| compound | method | remark | formation energy when neutral (from fcc Ni, H2 gas and bcc Mo) [eV] |
|---|---|---|---|
| Ni on Mo's site beside an adatom of H in free-standing monolayer 2H-MoS2 | rev-vdW-DF2 | not checked against measurements | 4.02 |